At the r2SCAN meta-GGA level, In3Al3As5P (space group Cm) shows a conduction-band effective mass of 0.10 m0.
At the GGA-PBEsol level, the (1 1 0) surface plane of silicon ditelluride (SiTe₂) (space group I4̄2d, #122) (15.5 Å slab) shows a computed min. direct gap of 0.995 eV.
At the HSE06 hybrid DFT level, a sheet of HfS2 (space group P63/mmc) (1 layer) shows a computed min. direct gap of 2.179 eV.
According to GGA-PBE, the (110) surface of Mg3ZnO4 (space group P4/mmm) (10.6 Å film) has an EA of 2.4 eV.
According to HSE06@PBE, a two-dimensional structure of Sb₂STe₂ (space group R3m, #160) (2 ML) has a computed electronic band gap of 0.6 eV.
According to GGA-PBEsol, the (1 1 0) surface plane of NaPb (space group P4/mmm, #123) (4.8 Å slab) has a surface energy of 0.3 J m-2.
At the vdW-DF level, C15 YIr2 (space group Fd-3m) shows a DOS near E_F (about ±0.4 eV) of 0.744 states/eV per atom.
At the r2SCAN+SOC level, the (10-10) surface of TiMoN2 (space group P-3m1) (7.4 Å film) shows an electron work function of 4.2 eV.
At the DFT-LDA level, the (0001) surface of beta-Si3N4 (space group P63/m) (5.9 Å film) shows an EA of 4.1 eV. Measurements on Si3N4 (amorphous) find an electron affinity of 2 eV.
According to SevenNet-0 (machine-learned potential), a P-on-Si substitution (P_Si) (site 9 of 9) in ordered Sn₀.₂₅Si₀.₇₅ (space group P1, #1) (1/18 substitution) has a substitution energy of -0.2 eV.
At the GGA-PBE level, the (1 0 0) surface plane of RuAl₂ (space group I4/mmm, #139) (4.7 Å slab) shows a ⟨d_NN⟩ of 2.586 Å, a film thickness measured between the outermost atomic centers of 3.088 Å and a shortest interatomic distance d_min of 2.510 Å.
According to GGA-PBE, ordered Hf₀.₅Zr₀.₅GeO₄ (space group I4̄, #82) has a unit-cell parameter a of 4.905 Å and a c-axis length of 10.66 Å.